CoMgZr (Cmcm); BEEF-vdW; DOS within ~0.2 eV of E_F 0.680 states/eV per atom
NiTi (Pnma), (010) surface, 4.1 Å film; DFT-r2SCAN; DOS within ~0.2 eV of E_F 0.992 states/eV per atom
Al2CuMgPd2Y3 (Amm2), Cu_Pd^{0}, 36-atom host supercell; BLYP; DOS within ~0.4 eV of E_F 0.650 states/eV per atom
Ba2BiLi8Sb3 (Pm); DFT-PBEsol; hole effective mass (harmonic mean over directions) 0.293 m0; ΔE_mix vs. R-3m Li4BaBi2 and R-3m Li4BaSb2 0.772 meV per atom